NaCaClBr2 (space group Cmcm, orthorhombic) by hybrid DFT (HSE06) → B0 19 GPa
SOCl2 (sulfurous dichloride) (space group P21/m, monoclinic) by rVV10 → B0 11 GPa
Au-Ag-Cu compound Au2AgCu (space group Cmmm, orthorhombic) by PET-OMAD-S (machine-learned potential) → B0 144 GPa
InSbS4 (space group P2/m, monoclinic) by optPBE-vdW → B0 29 GPa
indium aluminum gallium telluride (In2AlGaTe4) (space group I-42m, tetragonal) by MACE-MPA-0 (machine-learned potential) → B0 14 GPa
barium copper arsenide (BaCuAs2) (space group Cmcm, orthorhombic) by DFT (PBEsol) → B0 68 GPa
Rh2CuAl (space group P4/mmm) by DFT (PBEsol) → B0 218 GPa
SnSiS4 (space group I-4, tetragonal) by DFT (PBEsol) → B0 19 GPa